DFT results

MgSiTe3 (No. 43) | r²SCAN+rVV10 | formation enthalpy -0.33 eV/atom